DFT results

| compound | symmetry | functional | birefringence | refractive index |
|---|---|---|---|---|
| Y3U2O10 | #12 | PBEsol+U, on the structure from r2SCAN, of the electrons alone, at long wavelengths | 0.111 | 2.433 |